[r²SCAN, for the best-conducting or the mean polarisation] orthorhombic PdGe: E_pl of the lowest plasmon mode (best-conducting or average polarization) = 17.84 eV
[r²SCAN+rVV10] NaBrF4 (I4/mcm): calculated density = 3.59 g/cm³, formation energy with respect to competing phases = -82 meV/atom, cohesive energy = 2.74 eV atom⁻¹
[r²SCAN] Li2Pt2B (Pbam): cell volume per atom = 13.5 Å³ per atom
[r²SCAN] NaCaBO3 (P63/m): formation enthalpy = -2.74 eV atom⁻¹
[HSE06] AgCaF3 (R3c): calculated VBM–CBM gap = 4.34 eV
[r²SCAN] PmNbO4 (C2/c): calculated density = 6.35 g/cm³, formation energy with respect to competing phases = -128 meV/atom
[anisotropic Eliashberg theory in PBEsol] LiPt2Ga (I4/mmm): superconducting transition temperature from anisotropic Eliashberg theory = 0.0 K
[r²SCAN+rVV10] LaBO3 (Pnma): formation enthalpy = -3.39 eV atom⁻¹